Calculated properties

Compound  Space group  System  Theory  Remark  Total energy with respect to the Im-3m-ordered phase [meV per atom]
AlMg3Pd4  No. 123  P4/mmm ordered phase, 33% dissimilar pairs  mBEEF  doubtful  -8.850
Cu4PtPd3  No. 123  P4/mmm ordered phase, 33% dissimilar pairs  HSE  doubtful: it includes the strain energy of another functional's geometry  3.443